interstitial H at the coincidence interface of tetragonal MoSi2(110) with O-terminated α-quartz SiO2(0001), lowest-energy interstitial site, 1 solute per 1.59 nm², 9:7 surface-cell coincidence, twist 19°, SiO2 strain 4.4% and 4%; r2SCAN (remark: not checked against measurements; an idealized interface, with no sites tried inside the SiO2; the partner has distorted); energy of the segregated solute minus that of the solute at an interstitial site in bulk MoSi2: -1.89 eV
interstitial B at the coincidence interface of tetragonal MoSi2(110) with N-terminated WC-type TaN(0001), one solute atom per 0.71 nm², matched at 4:9 surface cells, rotated by 0.1°, TaN strained by 2.8% and 2.5%; RPBE (remark: not checked against measurements; an idealized interface, with no sites tried inside the TaN); most negative segregation energy from an interstitial site in bulk MoSi2 (negative if segregation is favoured): -2.46 eV
interstitial B at the coincidence interface of tetragonal MoSi2(110) with N-terminated wurtzite AlN(000-1), one solute atom per 0.71 nm², with AlN strained -2.8% and -3.1% to fit a 4:9 surface-cell match at 0.1° rotation; r2SCAN (remark: not checked against measurements; an idealized interface, with no sites tried inside the AlN); most negative segregation energy from an interstitial site in bulk MoSi2 (negative if segregation is favoured): -2.42 eV